Computed values

| Crystal | Symmetry | System | Functional | Remark | Result |
|---|---|---|---|---|---|
| Fe5Si3 | P63/mcm | Li substituting for Si, 1 in 12 | DFT (r2SCAN) | - | electronic DOS in a window of about ±0.4 eV centered on the Fermi energy 0.660 states/eV per atom; electron spin polarization in an energy window around EF -60.17 %; net spin magnetic moment per cell 40.55 μ_B; maximum local spin moment 2.829 μ_B |
| Hf2RuSi2 | P4/mbm | - | DFT-PBEsol | - | electronic DOS in a window of about ±0.4 eV centered on the Fermi energy 0.411 states/eV per atom |
| orthorhombic AlAg5Au2 | Pbam, no. 55 | neutral Al-on-Ag antisite (site 1 of 3), 32 atoms/cell | r2SCAN+D3(BJ) | - | electronic DOS in a window of about ±0.4 eV centered on the Fermi energy 0.270 states/eV per atom |
| NbMoSi | P-62m | Mn substituting for Mo, 16.7% Mn | DFT-PBEsol | - | electronic DOS in a window of about ±0.4 eV centered on the Fermi energy 0.419 states/eV per atom |
| tetragonal AlMo14W | P4/mmm, no. 123 | neutral Mo monovacancy (site 2 of 5), 32 atoms/cell | DFT-PBEsol | - | electronic DOS in a window of about ±0.4 eV centered on the Fermi energy 0.680 states/eV per atom |
| orthorhombic Ga4AgAu3Sr2 | C222, no. 21 | - | hybrid DFT (HSE06) | - | electronic DOS in a window of about ±0.4 eV centered on the Fermi energy 0.390 states/eV per atom |
| monoclinic SnWS4 | Cm, no. 8 | Ta on the W site, site fraction 1/6 | DFT (LDA) | - | electronic DOS in a window of about ±0.4 eV centered on the Fermi energy 0.430 states/eV per atom |
| trigonal Mo3NbS2Se6 | P3m1, no. 156 | neutral Mo monovacancy (site 3 of 3), 36 atoms/cell | vdW-DF-cx | - | electronic DOS in a window of about ±0.4 eV centered on the Fermi energy 0.412 states/eV per atom |
| rhombohedral Y5N | R-3m, no. 166 | C on the N site, site fraction 1/4 | DFT (r2SCAN) | - | electronic DOS in a window of about ±0.4 eV centered on the Fermi energy 1.095 states/eV per atom |
| tetragonal In2NiSc3 | P4/mmm, no. 123 | - | optB88-vdW | - | electronic DOS in a window of about ±0.4 eV centered on the Fermi energy 0.748 states/eV per atom |
| β-tungsten | - | Ni at a substitutional site (12-fold site), site fraction 1/32 | v2-sregTM | - | electronic DOS in a window of about ±0.4 eV centered on the Fermi energy 0.466 states/eV per atom |
| hexagonal Au5Eu | P6/mmm, no. 191 | Lu on the Eu site, site fraction 1/6 | DFT (r2SCAN) | - | electronic DOS in a window of about ±0.4 eV centered on the Fermi energy 1.194 states/eV per atom; electron spin polarization in an energy window around EF 73.09 %; net spin magnetic moment per cell 35.5 μ_B; maximum local spin moment 6.528 μ_B |
| rhombohedral Ga2Zn2Ca2Ba | R-3m, no. 166 | neutral Ga monovacancy, 28 atoms/cell | EV93 | doubtful: the average over energy may be far from the value at the Fermi level itself, and can even change the other way | electronic DOS in a window of about ±0.4 eV centered on the Fermi energy 0.501 states/eV per atom |
| orthorhombic NiPt2Co2Fe11 | Pmm2, no. 25 | W on the Fe site (site 5 of 7), site fraction 1/22 | r2SCAN+rVV10 | - | electronic DOS in a window of about ±0.4 eV centered on the Fermi energy 0.636 states/eV per atom; electron spin polarization in an energy window around EF -49.44 %; net spin magnetic moment per cell 71.31 μ_B; maximum local spin moment 3.153 μ_B |
| trigonal Sn4TaS6Se4 | P3m1, no. 156 | P on the S site (site 6 of 6), site fraction 1/18 | HSE06+D3(BJ) | - | electronic DOS in a window of about ±0.4 eV centered on the Fermi energy 0.217 states/eV per atom |
| tetragonal ZnPdLaGe2 | I-4m2, no. 119 | neutral Ge monovacancy, 25 atoms/cell | r2SCAN+SOC | - | electronic DOS in a window of about ±0.4 eV centered on the Fermi energy 0.367 states/eV per atom |